DFT results

Compound, Symmetry, System, Theory, Cell volume per atom [Å³ per atom]
ScInAlN₃, P3m1, -1.5% uniaxial strain along [1-100], LDA, 10.4